Simulation summary

crystal; case; functional; remark; core-level F 1s binding-energy shift (relative to F bonded to Xe in gaseous XeF2) [eV]
bare, unpassivated (101) surface of the anatase polymorph of TiO2; "F atom (bonded to Ti of the surface; F-surface Ti 1.77 Å) of reacted XeF2 (split into Xe (with no bond to the surface) and 2 × F (on Ti)), 0.86 nm⁻² coverage"; PBEsol ΔSCF on r2SCAN+rVV10 geometries; "not checked against measurements; other products may be lower"; -2.15